First-principles data

| Crystal | Symmetry | Functional | Result |
|---|---|---|---|
| SrZn2N2 | P-3m1 | PET-OMAD-S (machine-learned potential) | elastic stiffness constant C44 86.54 GPa; isotropic Poisson ratio (VRH) 0.222; polycrystalline P-wave velocity 6.083 km/s; polycrystalline transverse sound velocity 3.638 km/s; Debye temperature ΘD from the average sound velocity 507.6 K |
| GaAlNP | R3m | PET-OMAD-S (machine-learned potential) | elastic stiffness constant C44 49.77 GPa; isotropic Poisson ratio (VRH) 0.292; Vickers hardness HV from an empirical formula 8.124 GPa; polycrystalline P-wave velocity 6.880 km/s; polycrystalline transverse sound velocity 3.731 km/s; Debye temperature ΘD from the average sound velocity 500.1 K |